{"formula": "PbCd3Se2Te2", "sg": "Pm", "case": "neutral Te-on-Pb antisite, 32-atom cell", "xc": "RS-DDH", "computed maximum bandgap in the neighbourhood of the Fermi energy [eV]": 1.396, "computed energy gap between occupied and unoccupied states [eV]": 1.396}
{"formula": "FrRb2Ag3Sb2", "sg": "No. 166", "xc": "HSE06 hybrid DFT", "computed maximum bandgap in the neighbourhood of the Fermi energy [eV]": 1.697, "computed energy gap between occupied and unoccupied states [eV]": 1.697}
{"formula": "Al7P6Sb", "sg": "No. 146", "xc": "HSE06 hybrid DFT", "computed maximum bandgap in the neighbourhood of the Fermi energy [eV]": 2.098, "computed energy gap between occupied and unoccupied states [eV]": 2.098}
{"formula": "InAl2P2Sb", "sg": "No. 8", "case": "Se substituting for P (next to 2 Al and 2 In), 8.33% Se", "xc": "HSE06 hybrid DFT", "computed maximum bandgap in the neighbourhood of the Fermi energy [eV]": 1.624, "computed energy gap between occupied and unoccupied states [eV]": 0.000}